DFT results

Formula & Symmetry & Theory & Remark & Enthalpy of mixing ΔH$_{mix}$ from the Cmc21 end members InGa$_{2}$N$_{3}$ and InGa$_{2}$As$_{3}$ [meV per atom] \\
\hline
monoclinic In$_{2}$Ga$_{4}$As$_{5}$N & Cm & PBE & doubtful: the cell and its end members may not have kept one structure & 122.6 \\